formula, space group, theory, remark, mean electron effective mass [electron masses]
Mg4SSeTe2, Amm2, r²SCAN+SOC, -, 0.27
Ga5Al3TeSe7, P3m1, rVV10, doubtful: the gap is so narrow that the bands may be inverted, 0.10
PdHgF6, R-3, DFT (r2SCAN), -, 2.50
Ag2PtF6, R-3, hybrid DFT (HSE06), doubtful: it relaxed to a cell whose proportions differ from the given one's by over 8%, 0.59
Ca2AgSb, Fm-3m, TASK, doubtful: the gap is so narrow that the bands may be inverted, 0.22
SnHg3ZnTe5, R3m, hybrid DFT (HSE06), -, 0.12
InGa3Al2N6, C222, DFT (PBEsol), -, 0.19
SrLiN, I4mm, DFT-LDA, -, 0.26
Ba4HfSnO8, Cmmm, mBEEF, -, 0.57
GaBNAs, P-6m2, r²SCAN+rVV10, doubtful: the gap is so narrow that the bands may be inverted, 0.10
ZnCdBr4, P2221, DFT (r2SCAN), -, 0.39
Cu2InGaO4, C2/m, r²SCAN+rVV10, -, 0.48
Pb2Zn4S5Se, R3m, DFT (PBEsol), -, 0.69
InGaSSe, Pm, r²SCAN+rVV10, -, 0.17
NaCa2AlS4, I-42m, DFT (r2SCAN), -, 0.33
Sc3Bi2AgSe8, R3m, DFT (r2SCAN), doubtful, 1.04